When tetragonal ordered Hf0.25Zr0.5Ti0.25O2 (space group No. 121) (-3% biaxial strain in (110), no Poisson relaxation) is calculated with DFT (PBEsol), the mean distance to the nearest neighbour is 1.955 Å, the shortest distance from Hf to its first shell of neighbours is 2.100 Å and the longest distance from Hf to its first shell of neighbours is 2.187 Å.
When tetragonal HfNbCr2Mo4 (space group No. 123) (ε = +2% along [001], all other strain components zero) is calculated with r2SCAN meta-GGA, the mean distance to the nearest neighbour is 2.718 Å, the shortest distance from Nb to its first shell of neighbours is 2.708 Å and the longest distance from Nb to its first shell of neighbours is 2.708 Å.
When monoclinic Sn2HfGeN4 (space group No. 8) (ε = +2.25% along [100], all other strain components zero) is calculated with DFT (PBE), the mean distance to the nearest neighbour is 2.007 Å, the shortest distance from Hf to its first shell of neighbours is 2.039 Å and the longest distance from Hf to its first shell of neighbours is 2.097 Å.
When hexagonal Hf4C3Si (space group No. 194) (in the unit cell of Ta4C3Si) is calculated with r2SCAN meta-GGA, the mean distance to the nearest neighbour is 2.251 Å and the mean distance from the Hf site to its first shell of neighbours is 2.225 Å.
We ran DFT (PBEsol) on monoclinic ordered Ga2Sb0.5P1.5As (space group No. 8) (+2% biaxial strain in (001), no Poisson relaxation) and found that its mean distance to the nearest neighbour is 2.436 Å, its shortest distance from Ga to its first shell of neighbours is 2.379 Å and its longest distance from Ga to its first shell of neighbours is 2.514 Å.
When orthorhombic ordered Ge0.5Sn0.5O2 (space group No. 65) (in the unit cell of HfSnO4) is calculated with DFT (PBEsol), the mean distance to the nearest neighbour is 2.033 Å and the mean distance from the Ge site to its 6 nearest neighbours is 2.015 Å.
We ran DFT (PBEsol) on WFe (space group Cmmm) (+2% uniaxial strain along [001], other dimensions held) and found that its mean distance to the nearest neighbour is 2.604 Å, its shortest distance from Fe to its first shell of neighbours is 2.604 Å and its longest distance from Fe to its first shell of neighbours is 3.131 Å.
When hexagonal ordered AlTe0.5Se0.5 (space group No. 187) (strained +1.5% in shear between [11-20] and [0001]) is calculated with PBE+D3(BJ), the mean distance to the nearest neighbour is 2.547 Å, the shortest distance from Se to its first shell of neighbours is 2.503 Å and the longest distance from Se to its first shell of neighbours is 2.504 Å.
We ran rev-vdW-DF2 on monoclinic Bi2SbGaTe6 (space group No. 8) (+1.5% biaxial strain in (100), no Poisson relaxation) and found that its mean distance to the nearest neighbour is 2.974 Å, its shortest distance from Sb to its first shell of neighbours is 2.987 Å and its longest distance from Sb to its first shell of neighbours is 3.312 Å.
When BaSrHfTiO6 (space group F-43m) (-2.4% biaxial strain in the (001) plane, other dimensions held) is calculated with DFT (PBEsol), the mean distance to the nearest neighbour is 2.112 Å, the shortest distance from Sr to its first shell of neighbours is 2.788 Å and the longest distance from Sr to its first shell of neighbours is 2.823 Å.
We ran DFT (PBEsol) on L12 Pt3Zn (in the unit cell of Pt3Ag) and found that its mean distance to the nearest neighbour is 2.784 Å and its mean distance from the Zn site to its 12 nearest neighbours is 2.784 Å.
We ran DFT (PBE) on a sheet of Sr2CuO2I2 (-0.5% biaxial strain in its plane) and found that its mean distance to the nearest neighbour is 2.578 Å, its height between the outermost atoms is 6.922 Å, its shortest distance from I to its first shell of neighbours is 3.367 Å and its longest distance from I to its first shell of neighbours is 3.461 Å.
We ran DFT (PBE) on Y4Sb2O (space group I4/mmm) (on the lattice of Lu4Sb2O) and found that its mean distance to the nearest neighbour is 2.684 Å and its mean distance from the Y site to its first shell of neighbours is 2.896 Å.
We ran DFT (PBEsol) on HfZrNbN3 (space group P-3m1) (+3% biaxial strain in the (0001) plane, other dimensions held) and found that its mean distance to the nearest neighbour is 2.263 Å, its shortest distance from N to its first shell of neighbours is 2.248 Å and its longest distance from N to its first shell of neighbours is 2.332 Å.
We ran DFT (PBEsol) on CdZnS2 (space group R3m) (-1.5% biaxial strain in the (10-10) plane, other dimensions held) and found that its mean distance to the nearest neighbour is 2.347 Å, its shortest distance from S to its first shell of neighbours is 2.288 Å and its longest distance from S to its first shell of neighbours is 2.484 Å.
When tetragonal TiTaO4 (space group No. 119) (ε = +2% along [100], all other strain components zero) is calculated with DFT (PBE), the mean distance to the nearest neighbour is 2.006 Å, the shortest distance from O to its first shell of neighbours is 1.978 Å and the longest distance from O to its first shell of neighbours is 2.129 Å.
We ran DFT (PBE) on Au7In3Sn2Bi3 (space group P3m1) (-1.5% biaxial strain in the (0001) plane, other dimensions held) and found that its mean distance to the nearest neighbour is 2.870 Å, its shortest distance from Au to its first shell of neighbours is 2.775 Å and its longest distance from Au to its first shell of neighbours is 3.380 Å.
When tetragonal YAsGa4Al2N8 (space group No. 119) (in the unit cell of YScGa4Al2N8) is calculated with DFT (PBE), the mean distance to the nearest neighbour is 1.965 Å and the mean distance from the As site to its 4 nearest neighbours is 2.150 Å.
When tetragonal Pr2CuO4 (space group No. 139) (ε = -3% along [100], all other strain components zero) is calculated with DFT (PBEsol), the mean distance to the nearest neighbour is 2.125 Å, the shortest distance from Pr to its first shell of neighbours is 2.282 Å and the longest distance from Pr to its first shell of neighbours is 2.583 Å.
We ran DFT-LDA on orthorhombic Ta2O5 (space group No. 65) (strained +3% in shear between [010] and [100]) and found that its mean distance to the nearest neighbour is 1.923 Å, its shortest distance from O to its first shell of neighbours is 1.895 Å and its longest distance from O to its first shell of neighbours is 2.177 Å.
When MgZn4O8 (space group F-43m) (on the lattice of MgMn4O8) is calculated with DFT (PBE), the mean distance to the nearest neighbour is 1.964 Å and the mean distance from the Zn site to its 6 nearest neighbours is 1.990 Å.
We ran DFT (PBE) on orthorhombic Nb2CN (space group No. 74) (ε = +1% along [100], all other strain components zero) and found that its mean distance to the nearest neighbour is 2.198 Å, its shortest distance from C to its first shell of neighbours is 2.170 Å and its longest distance from C to its first shell of neighbours is 2.238 Å.
We ran DFT (PBEsol) on HfTaAl3C4 (space group P-6m2) (on the lattice of HfZrAl3C4) and found that its mean distance to the nearest neighbour is 2.091 Å and its mean distance from the Ta site to its 6 nearest neighbours is 2.339 Å.
When a sheet of GeS (in the unit cell of GeSe) is calculated with DFT (PBEsol), the mean distance to the nearest neighbour is 2.364 Å, the height between the outermost atoms is 2.392 Å and the mean distance from the S site to its 3 nearest neighbours is 2.496 Å.